DFT results

| Formula | Space group | Method | Result |
|---|---|---|---|
| ZnInGaO4 | R3m | DFT-HSE06 | HSE06 conduction-band complexity factor 1; HSE06 electron effective mass along the lightest direction 0.25 mₑ; effective mass m* of electrons along the axis of largest mass from the HSE06 hybrid functional 0.25 mₑ; assured n-type complexity factor calculated with the HSE06 hybrid functional 1; assured electron density-of-states effective mass (HSE06) 0.25 mₑ; smallest HSE06 direct gap between the first and second conduction bands near the band edge (up to 5 eV) 3.00 eV |
| defect chalcopyrite CdIn2Te4 | I-4 | DFT-HSE06 | HSE06 conduction-band complexity factor 0.9; HSE06 electron effective mass along the lightest direction 0.13 mₑ; effective mass m* of electrons along the axis of largest mass from the HSE06 hybrid functional 0.18 mₑ; min[E_CB2(k) − E_CB1(k)] for k near the CBM (HSE06) 0.62 eV; assured n-type complexity factor calculated with the HSE06 hybrid functional 0.9; assured electron density-of-states effective mass (HSE06) 0.14 mₑ |
| Ag2MgS4Sn | P-42m, No. 111 | DFT-HSE06 | HSE06 conduction-band complexity factor 1; HSE06 electron effective mass along the lightest direction 0.23 mₑ; effective mass m* of electrons along the axis of largest mass from the HSE06 hybrid functional 0.27 mₑ; min[E_CB2(k) − E_CB1(k)] for k near the CBM (HSE06) 1.83 eV; assured n-type complexity factor calculated with the HSE06 hybrid functional 0.9; assured electron density-of-states effective mass (HSE06) 0.23 mₑ |
| open-framework Si (Si24) | Cmcm, No. 63 | DFT-HSE06 | HSE06 conduction-band complexity factor 8.2; HSE06 electron effective mass along the lightest direction 0.13 mₑ; effective mass m* of electrons along the axis of largest mass from the HSE06 hybrid functional 3.20 mₑ; min[E_CB2(k) − E_CB1(k)] for k near the CBM (HSE06) 0.00 eV; assured n-type complexity factor calculated with the HSE06 hybrid functional 8.2; assured electron density-of-states effective mass (HSE06) 1.29 mₑ |
| ZnAl2SnP4 | I-42m | DFT-HSE06 | HSE06 conduction-band complexity factor 1; HSE06 electron effective mass along the lightest direction 0.42 mₑ; effective mass m* of electrons along the axis of largest mass from the HSE06 hybrid functional 0.68 mₑ; min[E_CB2(k) − E_CB1(k)] for k near the CBM (HSE06) 0.09 eV; assured n-type complexity factor calculated with the HSE06 hybrid functional 1; assured electron density-of-states effective mass (HSE06) 0.56 mₑ |